Calculated properties

Calculations on BiCu2O2(AsO4) (Pnma) with r²SCAN yield a highest phonon frequency of 896 cm-1, a highest longitudinal phonon frequency at gamma of 896 cm-1, a mean phonon frequency of 349 cm-1, a Debye temperature of the mean phonon frequency of 669 K, a widest phonon gap of 90 cm-1 and a zero point energy of 64.9 meV/atom.
Calculations on BaP2 (P21/c) with r2SCAN+rVV10 yield a highest phonon frequency of 424 cm-1, a mean phonon frequency of 187 cm-1, a Debye temperature of the mean phonon frequency of 360 K, a widest phonon gap of 112 cm-1, a zero point energy of 34.9 meV/atom and an isochoric specific heat at 298 K of 0.343 J/(g K).
Calculations on MnGeSe4 (P2/m) with r2SCAN+rVV10 yield a highest phonon frequency of 297 cm-1, a mean phonon frequency of 157 cm-1, a Debye temperature of the mean phonon frequency of 302 K, a widest phonon gap of 0 cm-1, a zero point energy of 29.3 meV/atom and an isochoric specific heat at 298 K of 0.320 J/(g K).
With r²SCAN, we obtain for Na3Sc(BO3)2 (P21/c) a highest phonon frequency of 1404 cm-1, a highest longitudinal phonon frequency at gamma of 1401 cm-1, a mean phonon frequency of 450 cm-1, a Debye temperature of the mean phonon frequency of 864 K, a widest phonon gap of 208 cm-1 and a zero point energy of 83.7 meV/atom.
With r2SCAN+U, we obtain for spiroffite-type Co2Te3O8 a highest phonon frequency of 754 cm-1, a highest longitudinal phonon frequency at gamma of 751 cm-1, a mean phonon frequency of 335 cm-1, a Debye temperature of the mean phonon frequency of 643 K, a widest phonon gap of 12 cm-1 and a zero point energy of 62.4 meV/atom.
Calculations on KLa2TaO6 (potassium lanthanum tantalum oxide) (C2/m) with r²SCAN yield a highest phonon frequency of 839 cm-1, a highest longitudinal phonon frequency at gamma of 839 cm-1, a mean phonon frequency of 301 cm-1, a Debye temperature of the mean phonon frequency of 578 K, a widest phonon gap of 65 cm-1 and a zero point energy of 56.0 meV/atom.
Calculations on Cs2NaVF6 (cesium sodium vanadium fluoride) (C2/m) with r2SCAN+U yield a highest phonon frequency of 560 cm-1, a highest longitudinal phonon frequency at gamma of 558 cm-1, a mean phonon frequency of 216 cm-1, a Debye temperature of the mean phonon frequency of 415 K, a widest phonon gap of 93 cm-1 and a zero point energy of 40.2 meV/atom.
Calculations on Ba5Ir2O10 (C2221) with r²SCAN (remark: may be too low, without LO-TO splitting) yield a highest phonon frequency of 712 cm-1.
With r²SCAN, we obtain for TaPd2 intermetallic (Immm) a highest phonon frequency of 219 cm-1, a mean phonon frequency of 139 cm-1, a Debye temperature of the mean phonon frequency of 267 K, a widest phonon gap of 0 cm-1, a zero point energy of 25.9 meV/atom and an isochoric specific heat at 298 K of 0.182 J/(g K).
With r2SCAN+rVV10, we obtain for Ba2Se3 (barium selenide) (Cmc2_1) a highest phonon frequency of 213 cm-1, a highest longitudinal phonon frequency at gamma of 213 cm-1, a mean phonon frequency of 100 cm-1, a Debye temperature of the mean phonon frequency of 192 K, a widest phonon gap of 20 cm-1 and a zero point energy of 18.6 meV/atom.
With r2SCAN+rVV10, we obtain for Sn4TeS3 (Pm) a highest phonon frequency of 296 cm-1, a highest longitudinal phonon frequency at gamma of 296 cm-1, a mean phonon frequency of 132 cm-1, a Debye temperature of the mean phonon frequency of 254 K, a widest phonon gap of 14 cm-1 and a zero point energy of 24.6 meV/atom.
Calculations on Dy3CuGeS7 (P6_3) with r²SCAN yield a highest phonon frequency of 438 cm-1, a highest longitudinal phonon frequency at gamma of 438 cm-1, a mean phonon frequency of 203 cm-1, a Debye temperature of the mean phonon frequency of 390 K, a widest phonon gap of 33 cm-1 and a zero point energy of 37.8 meV/atom.
Calculations on GeVO4 (I4_1md) with r2SCAN+U yield a highest phonon frequency of 838 cm-1, a mean phonon frequency of 428 cm-1, a Debye temperature of the mean phonon frequency of 821 K, a widest phonon gap of 10 cm-1, a zero point energy of 79.6 meV/atom and an isochoric specific heat at 298 K of 0.559 J/(g K).
With r²SCAN, we obtain for BaO2 (barium oxide) (Pnma) a highest phonon frequency of 932 cm-1, a mean phonon frequency of 256 cm-1, a Debye temperature of the mean phonon frequency of 492 K, a widest phonon gap of 555 cm-1, a zero point energy of 47.7 meV/atom and an isochoric specific heat at 298 K of 0.379 J/(g K).
Calculations on RbCrV2O7 (P2/c) with r2SCAN+U yield a highest phonon frequency of 1043 cm-1, a mean phonon frequency of 395 cm-1, a Debye temperature of the mean phonon frequency of 758 K, a widest phonon gap of 119 cm-1, a zero point energy of 73.5 meV/atom and an isochoric specific heat at 298 K of 0.570 J/(g K).
With r2SCAN+U, we obtain for Ba3Fe2WO9 (barium iron tungsten oxide) (P-3m1) a highest phonon frequency of 798 cm-1, a mean phonon frequency of 304 cm-1, a Debye temperature of the mean phonon frequency of 584 K, a widest phonon gap of 97 cm-1, a zero point energy of 56.6 meV/atom and an isochoric specific heat at 298 K of 0.358 J/(g K).
Calculations on H9Si3N (P-1) with r2SCAN+rVV10 yield a highest phonon frequency of 2240 cm-1, a highest longitudinal phonon frequency at gamma of 2239 cm-1, a mean phonon frequency of 949 cm-1, a Debye temperature of the mean phonon frequency of 1821 K, a widest phonon gap of 1150 cm-1 and a zero point energy of 176.6 meV/atom.
Calculations on Sr4PBr5 (C2/m) with r2SCAN+rVV10 yield a highest phonon frequency of 270 cm-1, a highest longitudinal phonon frequency at gamma of 270 cm-1, a mean phonon frequency of 113 cm-1, a Debye temperature of the mean phonon frequency of 217 K, a widest phonon gap of 36 cm-1 and a zero point energy of 21.0 meV/atom.
Calculations on NaSrP3O9 (P-1) with r²SCAN yield a highest phonon frequency of 1335 cm-1, a highest longitudinal phonon frequency at gamma of 1334 cm-1, a mean phonon frequency of 496 cm-1, a Debye temperature of the mean phonon frequency of 951 K, a widest phonon gap of 95 cm-1 and a zero point energy of 92.2 meV/atom.
Calculations on Rb4Mg3H10 (rubidium magnesium hydride) (Cmce) with r²SCAN yield a highest phonon frequency of 1392 cm-1, a highest longitudinal phonon frequency at gamma of 1392 cm-1, a mean phonon frequency of 549 cm-1, a Debye temperature of the mean phonon frequency of 1054 K, a widest phonon gap of 111 cm-1 and a zero point energy of 102.2 meV/atom.
With r2SCAN+rVV10, we obtain for HgGeS (Pmmn) (remark: has imaginary modes; may be too low, without LO-TO splitting) a highest phonon frequency of 327 cm-1.
Calculations on PbYCuS3 (Pnma) with r²SCAN yield a highest phonon frequency of 306 cm-1, a highest longitudinal phonon frequency at gamma of 306 cm-1, a mean phonon frequency of 162 cm-1, a Debye temperature of the mean phonon frequency of 311 K, a widest phonon gap of 12 cm-1 and a zero point energy of 30.2 meV/atom.
With r²SCAN, we obtain for Cs2B12Cl12 (R-3) a highest phonon frequency of 1053 cm-1, a mean phonon frequency of 432 cm-1, a Debye temperature of the mean phonon frequency of 829 K, a widest phonon gap of 144 cm-1, a zero point energy of 80.4 meV/atom and an isochoric specific heat at 298 K of 0.540 J/(g K).
With r2SCAN+rVV10, we obtain for As2Te2S (P-1) a highest phonon frequency of 370 cm-1, a highest longitudinal phonon frequency at gamma of 370 cm-1, a mean phonon frequency of 142 cm-1, a Debye temperature of the mean phonon frequency of 272 K, a widest phonon gap of 79 cm-1 and a zero point energy of 26.4 meV/atom.